DFT results

amorphous LuSi (a-LuSi), prepared by the melt-quenching technique | DFT (PBEsol) (remark: a learned potential made the glass) | shortest distance from Lu to the nearest Lu: 3.04 Å | shortest distance from Lu to the nearest Si: 2.57 Å | shortest distance from Si to the nearest Si: 2.22 Å